Formula & Space group & System & Method & Result \\
\hline
Lu$_{2}$MgO$_{4}$ & #227 & - & PET-OMat-S+D3(BJ) (machine-learned potential) & lowest q = 0 optical phonon frequency ν$_{opt}$ (minus sign if imaginary) 54.18 1/cm; mean phonon thermal conductivity κ$_{ph}$ at a temperature of 300 K 14.94 W/(m·K); κ$_{l}$,avg (300 K, no isotope scattering) 14.97 W/(m·K) \\
IrLa & #194 & - & GGA-PBEsol & lowest q = 0 optical phonon frequency ν$_{opt}$ (minus sign if imaginary) 67.77 1/cm \\
Heusler MnIr2Al & Fm-3m & - & vdW-DF2 & lowest q = 0 optical phonon frequency ν$_{opt}$ (minus sign if imaginary) 132.1 1/cm \\
Ti$_{4}$PAsBiSb & #10 & -3% (001) biaxial strain & MACE-MPA-0 (machine-learned potential) & lowest q = 0 optical phonon frequency ν$_{opt}$ (minus sign if imaginary) 62.65 1/cm \\